Calculated properties

compound & symmetry & system & method & remark & result & expt. \\
\hline
Ag2Br3Cl2Cs3 & I4/mmm & under uniaxial strain of +2% in the [110] direction & DFT (PBEsol) & - & calculated smallest direct gap 2.386 eV & - \\
Nb3Ta2Ti & P4/mmm & +3% [110] uniaxial strain, lateral dimensions fixed & optB86b-vdW & - & density of states within about 0.2 eV of the Fermi level 1.745 states/eV per atom & - \\
B2NP & P-4m2 & - & DFT (r2SCAN) & - & mean electron effective mass 0.31 m_e & - \\
BaO2 & I4_1/amd & - & hybrid DFT (HSE06) & doubtful: it includes the strain energy of another functional's geometry & energy relative to the I4/mmm structure 1418 meV/atom & - \\
C40 CrSi2 & P6222 & -1.2% uniaxial strain along [0001] & PBE0-1/3 & - & calculated smallest direct gap 2.960 eV & unstrained CrSi2 (P6222): smallest direct gap 0.67 eV (optical absorption) \\
Mo4NbV & Cmmm & - & DFT (PBEsol) & - & calculated band gap 0.0 eV & - \\
AsBiCa2K2 & P4mm & - & MS1 & - & calculated band gap 1.3 eV & - \\
YCuSe2 & Pnma & - & PET-OMat-S (machine-learned potential) & - & bulk modulus 55 GPa & - \\
HfS4Ti & C2/c & - & rVV10 & - & bulk modulus 41 GPa & - \\
LaCuSn & F-43m & - & DFT-LDA & - & lowest optical phonon at the zone centre (negative if imaginary) 139.6 cm⁻¹ & - \\
Ba2CaBi2 & P-3m1 & - & DFT (r2SCAN) & - & hole mass (harmonic mean over directions) 0.219 m_e; shear modulus (Hill average) 8.11 GPa; Young's modulus (Hill average) 22.07 GPa; elastic constant C11 38.73 GPa; elastic constant C12 26.82 GPa; elastic constant C13 16.08 GPa & - \\
Pd2CuSn4 & R-3m & +1.6% biaxial strain in the (10-10) plane & HSE12 & - & volume 21 Å³/atom & - \\
AsBiIn2 & I-42d & - & DFT (r2SCAN) & - & lowest optical phonon at the zone centre (negative if imaginary) 33.40 cm⁻¹ & - \\
Si2VW & P-6m2 & - & PET-OMAD-S (machine-learned potential) & - & formation energy -0.2 eV/atom & - \\
CdMgSe2 & P2_1/m & - & DFT (PBEsol) & - & lowest optical phonon at the zone centre (negative if imaginary) 15.45 cm⁻¹ & - \\
Pb5S2Te3 & C2/m & - & PET-OMat-S (machine-learned potential) & - & shear modulus (Hill average) 19.74 GPa; Young's modulus (Hill average) 50.86 GPa; Poisson's ratio (Hill average) 0.288; longitudinal speed of sound in a polycrystal 2.930 km/s; transverse speed of sound in a polycrystal 1.598 km/s; elastic Debye temperature 167.4 K & - \\
Br3HgLi & C2/m & - & HSE06+D3(BJ) & - & lowest optical phonon at the zone centre (negative if imaginary) 16.07 cm⁻¹ & - \\
GeTe4Zn2 & I-42m & - & DFT (PBEsol) & doubtful & mean electronic relative permittivity 12.23; long-wavelength refractive index (mean over directions) 3.498 & - \\
TeSe3O12 & P2 & - & DFT (r2SCAN) & - & lowest optical phonon at the zone centre (negative if imaginary) 77.35 cm⁻¹; mean electronic relative permittivity 4.459; long-wavelength refractive index (mean over directions) 2.112 & - \\
Ge3N8SnZn4 & P1 & - & DD-RSH-CAM & - & calculated band gap 3.2 eV & - \\
CsScS2 & P63/mmc & -3% uniaxial strain along [1-100] & HISS & - & calculated band gap 2.9 eV & - \\
Zn2AsN3 & Cmc21 & - & DFT (r2SCAN) & - & formation energy -0.1 eV/atom & - \\
Al4NAs2Bi & I-4 & - & DFT (PBEsol) & without LO-TO splitting & highest zone-center phonon frequency 544 cm-1 & - \\
NbRuNiAl & I-4m2 & at 4 GPa & DFT (PBEsol) & - & volume 14 Å³/atom & - \\
CuLiNaPS4 & I-4 & ε_biax = -0.8% in the (001) plane & r2SCAN+D3(BJ) & - & static dielectric constant 8 & - \\
GaInSr & P3m1 & - & hybrid DFT (HSE06) & doubtful: it relaxed to a cell whose proportions differ from the given one's by over 8% & volume 30 Å³/atom & - \\
BaBi & P-6m2 & - & DFT (PBEsol) & - & elastic constant C44 17.10 GPa; Poisson's ratio (Hill average) 0.293; longitudinal speed of sound in a polycrystal 2.659 km/s; transverse speed of sound in a polycrystal 1.439 km/s; elastic Debye temperature 135.4 K & - \\
Cd3Zn3S2Te4 & P3m1 & - & optB88-vdW & doubtful: it includes the strain energy of another functional's geometry & formation energy -0.5 eV/atom & - \\
GaInTe2 & I4/mcm & under uniaxial strain of -1.5% in the [100] direction & DFT (PBEsol) & without LO-TO splitting & highest zone-center phonon frequency 218 cm-1 & - \\
Hg2Pb4S3Se2Te & C2 & - & DFT (PBEsol) & - & volume 27 Å³/atom & - \\
Mg2Mn3STe4 & R3m & - & AK13 & not the ground state & calculated band gap 1.2 eV & - \\
NiAs-type PtSn & - & - & hybrid DFT (HSE06) & - & lowest optical phonon at the zone centre (negative if imaginary) 78.04 cm⁻¹ & - \\